## LuRh2In (space group Fm-3m), (110) facet
DFT (r2SCAN) results
work function: 4.1 eV

## Li6Cd5SnSb4 (space group P1)
r2SCAN+rVV10 with the gap of HSE06, with independent particles results
extinction coefficient k of the film at 365 nm: 2.48
refractive index n of the film at 365 nm: 3.95

## GaSbHBr (space group P3m1)
r2SCAN+rVV10 results
total magnetic moment per atom: 0.0 μ_B/atom

## ZnIn2Ga2As4Te (space group Cm)
G0W0 with spin-orbit coupling results
calculated energy gap: 0.8 eV